{"compound": "rhombohedral TaSi₄C₅", "space_group": "R3m", "method": "GFN1-xTB (tight binding)", "density of states within about 0.2 eV of the Fermi level [states/eV per atom]": 0.283}